First-principles data

| formula | system | theory | remark | result |
|---|---|---|---|---|
| reaction SiFN(CH3)2* → SiN(CH3)2* + F* on Ru/Si-terminated CsCl-type RuSi(110) | - | harmonic transition-state theory on optB88-vdW//rev-vdW-DF2 | the same calculation in rev-vdW-DF2 missed its lab check on barriers | base-10 logarithm of the forward reaction rate constant in s⁻¹ at 200 °C 5.2; base-10 logarithm of the forward reaction rate constant in s⁻¹ at 300 °C 6.8; base-10 logarithm of the forward reaction rate constant in s⁻¹ at 400 °C 7.9; log10 of the reverse rate coefficient in s⁻¹ per surface site at 300 °C, for unit coverages of the reacting species 11.2 |
| the reaction Hf(cyclo[CCHCHCHCH])* → Hf* + cyclo[CCHCHCHCH]* on Si-terminated HfSi(210) (axes b < c < a) | - | harmonic transition-state theory on rev-vdW-DF2 | this method missed its lab check on barriers | base-10 logarithm of the forward reaction rate constant in s⁻¹ at 200 °C -14.8; base-10 logarithm of the forward reaction rate constant in s⁻¹ at 300 °C -9.9; base-10 logarithm of the forward reaction rate constant in s⁻¹ at 400 °C -6.4; log10 of the reverse rate coefficient in s⁻¹ per surface site at 300 °C, for unit coverages of the reacting species 0.9 |
| the reaction CH2CH* → C2H2* + H* on Si-terminated Mo3Si(110) | - | harmonic transition-state theory on r2SCAN+rVV10//rev-vdW-DF2 | the same calculation in rev-vdW-DF2 missed its lab check on barriers | base-10 logarithm of the forward reaction rate constant in s⁻¹ at 200 °C 6.3; base-10 logarithm of the forward reaction rate constant in s⁻¹ at 300 °C 7.5; base-10 logarithm of the forward reaction rate constant in s⁻¹ at 400 °C 8.3; log10 of the reverse rate coefficient in s⁻¹ per surface site at 300 °C, for unit coverages of the reacting species 9.6 |
| MoO2F* → MoO2* + F* on Mo(110) precovered with 7.1 C/nm² | slab area 1.12 × 10⁻¹⁴ cm² per cell | harmonic transition-state theory on r2SCAN+rVV10//rev-vdW-DF2 | the same calculation in rev-vdW-DF2 missed its lab check on clean surfaces' barriers; the surface itself rearranges; the layer has a lower arrangement that the search missed; the barrier may be too high, as the path starts above the reactants' lowest state; the search may have missed a lower arrangement of the layer; may include a further rebuilding of the surface; DFT didn't follow the whole path | base-10 logarithm of the forward reaction rate constant in s⁻¹ at 200 °C 6.3; base-10 logarithm of the forward reaction rate constant in s⁻¹ at 300 °C 7.3; base-10 logarithm of the forward reaction rate constant in s⁻¹ at 400 °C 8.0 |
| surface reaction IrH(PF3)_ads → Ir(PF3)_ads + H_ads on single-crystal Ir(111) | - | harmonic transition-state theory on RPBE//rev-vdW-DF2 | - | base-10 logarithm of the forward reaction rate constant in s⁻¹ at 200 °C 9.4; base-10 logarithm of the forward reaction rate constant in s⁻¹ at 300 °C 10.1; base-10 logarithm of the forward reaction rate constant in s⁻¹ at 400 °C 10.5; log10 of the reverse rate coefficient in s⁻¹ per surface site at 300 °C, for unit coverages of the reacting species 11.5 |
| reaction Rh(chd)* + O* → Rh(cyclo[CH2CHCHCHCHCH])* + OH* on Rh(211) | chd: 1,3-cyclohexadiene | harmonic transition-state theory on optB88-vdW//rev-vdW-DF2 | the same calculation in rev-vdW-DF2 missed its lab check on barriers | log10 of the forward rate constant in site⁻¹ s⁻¹ at 200 °C and unit coverages 0.8; log10 of the forward rate constant in site⁻¹ s⁻¹ at 300 °C and unit coverages 3.0; log10 of the forward rate constant in site⁻¹ s⁻¹ at 400 °C and unit coverages 4.6; log10 of the reverse rate coefficient in s⁻¹ per surface site at 300 °C, for unit coverages of the reacting species -0.9 |
| Al(CH3)F* dissociation into AlF* and CH3* on the Al/Rh-terminated RhAl(110) surface | - | harmonic transition-state theory on r2SCAN+rVV10//rev-vdW-DF2 | the same calculation in rev-vdW-DF2 missed its lab check on barriers | base-10 logarithm of the forward reaction rate constant in s⁻¹ at 200 °C 5.5; base-10 logarithm of the forward reaction rate constant in s⁻¹ at 300 °C 6.8; base-10 logarithm of the forward reaction rate constant in s⁻¹ at 400 °C 7.7; log10 of the reverse rate coefficient in s⁻¹ per surface site at 300 °C, for unit coverages of the reacting species 7.6 |
| *CH3C(CH2)N + *O → *CH3C(CH)N + *OH on Ni(111) | - | harmonic transition-state theory on rev-vdW-DF2 | this method missed its lab check on barriers | log10 of the forward rate constant in site⁻¹ s⁻¹ at 200 °C and unit coverages 1.5; log10 of the forward rate constant in site⁻¹ s⁻¹ at 300 °C and unit coverages 3.5; log10 of the forward rate constant in site⁻¹ s⁻¹ at 400 °C and unit coverages 5.0; log10 of the reverse rate coefficient in s⁻¹ per surface site at 300 °C, for unit coverages of the reacting species 4.6 |
| the reaction CH3NH* → CH3* + NH* on Si-terminated C49-TiSi2(021) (axes a < c < b) | - | harmonic transition-state theory on rev-vdW-DF2 | this method missed its lab check on barriers | base-10 logarithm of the forward reaction rate constant in s⁻¹ at 200 °C -9.0; base-10 logarithm of the forward reaction rate constant in s⁻¹ at 300 °C -5.0; base-10 logarithm of the forward reaction rate constant in s⁻¹ at 400 °C -2.2; log10 of the reverse rate coefficient in s⁻¹ per surface site at 300 °C, for unit coverages of the reacting species -11.6 |
| reaction Al(N(CH3)2)(C2H5)2* → Al(C2H5)2* + N(CH3)2* on Al/Sc-terminated Al3Sc(111) | - | harmonic transition-state theory on optB88-vdW//rev-vdW-DF2 | the same calculation in rev-vdW-DF2 missed its lab check on barriers | base-10 logarithm of the forward reaction rate constant in s⁻¹ at 200 °C 6.7; base-10 logarithm of the forward reaction rate constant in s⁻¹ at 300 °C 7.9; base-10 logarithm of the forward reaction rate constant in s⁻¹ at 400 °C 8.7; log10 of the reverse rate coefficient in s⁻¹ per surface site at 300 °C, for unit coverages of the reacting species 8.6; log10 of the reactive uptake coefficient per gas-surface collision at T = 300 °C 0.0 |
| the reaction AlH(CH3)2I* + TiI3* → Al(CH3)2I* + TiHI3* on Al-terminated Al3Ti(110) | - | harmonic transition-state theory on optB88-vdW//rev-vdW-DF2 | the same calculation in rev-vdW-DF2 missed its lab check on barriers; a bond is so stretched that an adsorbate may be little more than its pieces; the saddle is only one stage's, and another may be higher; the barrier may be far too high, as the path may not begin at the reactant's lowest pose; DFT didn't follow the whole path | log10 of the forward rate constant in site⁻¹ s⁻¹ at 200 °C and unit coverages 8.3; log10 of the forward rate constant in site⁻¹ s⁻¹ at 300 °C and unit coverages 9.0; log10 of the forward rate constant in site⁻¹ s⁻¹ at 400 °C and unit coverages 9.5 |
| reaction Ru(EtCp)2* → Ru(cyclo[C(CHCH3)CHCHCHCH])(EtCp)* + H* on Ru(0001) | - | harmonic transition-state theory on RPBE//rev-vdW-DF2 | the reactant is unbound in this method, so this means little | base-10 logarithm of the forward reaction rate constant in s⁻¹ at 200 °C 6.8; base-10 logarithm of the forward reaction rate constant in s⁻¹ at 300 °C 7.9; base-10 logarithm of the forward reaction rate constant in s⁻¹ at 400 °C 8.7 |
| reaction Al(N(CH3)2)(CH3)* → Al(N(CH3)2)* + CH3* on W(110) | - | harmonic transition-state theory on optB88-vdW//rev-vdW-DF2 | the same calculation in rev-vdW-DF2 missed its lab check on barriers | base-10 logarithm of the forward reaction rate constant in s⁻¹ at 200 °C 5.0; base-10 logarithm of the forward reaction rate constant in s⁻¹ at 300 °C 6.1; base-10 logarithm of the forward reaction rate constant in s⁻¹ at 400 °C 6.8; log10 of the reverse rate coefficient in s⁻¹ per surface site at 300 °C, for unit coverages of the reacting species 6.7 |
| scission of SiF2I2* into SiFI2* and F* on Si-terminated MnP-type RhSi(011) (cell axes ordered b < a < c) | - | harmonic transition-state theory on optB88-vdW//rev-vdW-DF2 | the same calculation in rev-vdW-DF2 missed its lab check on barriers; the path may rise further; only an estimate, as no saddle converged; further bonds break past the saddle | base-10 logarithm of the forward reaction rate constant in s⁻¹ at 200 °C 10.6; base-10 logarithm of the forward reaction rate constant in s⁻¹ at 300 °C 10.9; base-10 logarithm of the forward reaction rate constant in s⁻¹ at 400 °C 11.0; log10 of the reverse rate coefficient in s⁻¹ per surface site at 300 °C, for unit coverages of the reacting species -1.2; log10 of the reactive uptake coefficient per gas-surface collision at T = 300 °C -0.2 |
| elementary step *Al(Me-amd)(C2H5) → *Al(Me-amd) + *C2H5 over Al/Co-terminated CoAl(110) | Me-amd: N,N'-dimethylacetamidinate | harmonic transition-state theory on r2SCAN+rVV10//rev-vdW-DF2 | the same calculation in rev-vdW-DF2 missed its lab check on barriers; the slab's lower magnetic state isn't used | base-10 logarithm of the forward reaction rate constant in s⁻¹ at 200 °C 11.1; base-10 logarithm of the forward reaction rate constant in s⁻¹ at 300 °C 11.6; base-10 logarithm of the forward reaction rate constant in s⁻¹ at 400 °C 11.9; log10 of the reverse rate coefficient in s⁻¹ per surface site at 300 °C, for unit coverages of the reacting species 7.2 |
| surface reaction HCO_ads → CH_ads + O_ads on single-crystal Co(0001) | - | harmonic transition-state theory on optB88-vdW//rev-vdW-DF2 | the same calculation in rev-vdW-DF2 missed its lab check on barriers | base-10 logarithm of the forward reaction rate constant in s⁻¹ at 200 °C 6.1; base-10 logarithm of the forward reaction rate constant in s⁻¹ at 300 °C 7.3; base-10 logarithm of the forward reaction rate constant in s⁻¹ at 400 °C 8.1; log10 of the reverse rate coefficient in s⁻¹ per surface site at 300 °C, for unit coverages of the reacting species 0.1 |
| reaction MoH2Cp2* → MoHCp2* + H* on Si-terminated tetragonal MoSi2(112) | - | harmonic transition-state theory on optB88-vdW//rev-vdW-DF2 | the same calculation in rev-vdW-DF2 missed its lab check on barriers | base-10 logarithm of the forward reaction rate constant in s⁻¹ at 200 °C 9.0; base-10 logarithm of the forward reaction rate constant in s⁻¹ at 300 °C 9.7; base-10 logarithm of the forward reaction rate constant in s⁻¹ at 400 °C 10.2; log10 of the reverse rate coefficient in s⁻¹ per surface site at 300 °C, for unit coverages of the reacting species 1.8; log10 of the reactive uptake coefficient per gas-surface collision at T = 300 °C 0.0 |
| reaction Ir(Me-amd)(CO)2* → Ir(Me-amd)(CO)* + CO* on Al/Ir-terminated IrAl(110) | Me-amd: N,N'-dimethylacetamidinate | harmonic transition-state theory on optB88-vdW//rev-vdW-DF2 | the same calculation in rev-vdW-DF2 missed its lab check on barriers | base-10 logarithm of the forward reaction rate constant in s⁻¹ at 200 °C 9.5; base-10 logarithm of the forward reaction rate constant in s⁻¹ at 300 °C 10.2; base-10 logarithm of the forward reaction rate constant in s⁻¹ at 400 °C 10.8; log10 of the reverse rate coefficient in s⁻¹ per surface site at 300 °C, for unit coverages of the reacting species 3.6; log10 of the reactive uptake coefficient per gas-surface collision at T = 300 °C 0.0 |
| reaction AlH2(Cp)* → AlH(Cp)* + H* on Al-terminated RuAl(100) | - | harmonic transition-state theory on optB88-vdW//rev-vdW-DF2 | the same calculation in rev-vdW-DF2 missed its lab check on barriers; the saddle has no imaginary mode on a rigid slab | base-10 logarithm of the forward reaction rate constant in s⁻¹ at 200 °C 3.1; base-10 logarithm of the forward reaction rate constant in s⁻¹ at 300 °C 4.9; base-10 logarithm of the forward reaction rate constant in s⁻¹ at 400 °C 6.1; log10 of the reverse rate coefficient in s⁻¹ per surface site at 300 °C, for unit coverages of the reacting species 10.8; log10 of the reactive uptake coefficient per gas-surface collision at T = 300 °C 0.0 |
| scission of CH3OH* into CH3O* and H* on the (011) face of IrSi terminated by Si (axes b < a < c) | - | harmonic transition-state theory on r2SCAN+rVV10//rev-vdW-DF2 | the same calculation in rev-vdW-DF2 missed its lab check on barriers | base-10 logarithm of the forward reaction rate constant in s⁻¹ at 200 °C 12.0; base-10 logarithm of the forward reaction rate constant in s⁻¹ at 300 °C 12.1; base-10 logarithm of the forward reaction rate constant in s⁻¹ at 400 °C 12.2; log10 of the reverse rate coefficient in s⁻¹ per surface site at 300 °C, for unit coverages of the reacting species 3.1; log10 of the reactive uptake coefficient per gas-surface collision at T = 300 °C 0.0 |
| AlBr2I* → AlBrI* + Br* step on the Al-terminated γ-TiAl(110) slab | - | harmonic transition-state theory on optB88-vdW//rev-vdW-DF2 | the same calculation in rev-vdW-DF2 missed its lab check on barriers | base-10 logarithm of the forward reaction rate constant in s⁻¹ at 200 °C 11.8; base-10 logarithm of the forward reaction rate constant in s⁻¹ at 300 °C 11.9; base-10 logarithm of the forward reaction rate constant in s⁻¹ at 400 °C 12.0; log10 of the reverse rate coefficient in s⁻¹ per surface site at 300 °C, for unit coverages of the reacting species 11.8; log10 of the reactive uptake coefficient per gas-surface collision at T = 300 °C 0.0 |
| CCCC* → CCC* + C* step on the Al-terminated (001) facet of θ-CuAl2 | - | harmonic transition-state theory on RPBE//rev-vdW-DF2 | a much lower path may exist | base-10 logarithm of the forward reaction rate constant in s⁻¹ at 200 °C -3.0; base-10 logarithm of the forward reaction rate constant in s⁻¹ at 300 °C -0.2; base-10 logarithm of the forward reaction rate constant in s⁻¹ at 400 °C 1.8 |
| the reaction CH3NH2* → CH2NH2* + H* on N/Ti-terminated TiN(100) | - | harmonic transition-state theory on optB88-vdW//rev-vdW-DF2 | the same calculation in rev-vdW-DF2 missed its lab check on barriers | base-10 logarithm of the forward reaction rate constant in s⁻¹ at 200 °C -4.0; base-10 logarithm of the forward reaction rate constant in s⁻¹ at 300 °C -1.2; base-10 logarithm of the forward reaction rate constant in s⁻¹ at 400 °C 0.8; log10 of the reverse rate coefficient in s⁻¹ per surface site at 300 °C, for unit coverages of the reacting species 6.2; log10 of the reactive uptake coefficient per gas-surface collision at T = 300 °C -9.0 |
| reaction Ni(acac)2* → Ni(CH3C(O)CC(CH3)O)(acac)* + H* on Al/Ni-terminated NiAl(110) precovered with 2.4 CH3 per nm² | 1.64 nm² cell, acac: acetylacetonate | harmonic transition-state theory on RPBE//rev-vdW-DF2 | may be too fast, as any rise to the separated fragments isn't counted; the reactant is unbound in this method, so this means little | base-10 logarithm of the forward reaction rate constant in s⁻¹ at 200 °C -11.9; base-10 logarithm of the forward reaction rate constant in s⁻¹ at 300 °C -7.8; base-10 logarithm of the forward reaction rate constant in s⁻¹ at 400 °C -4.9 |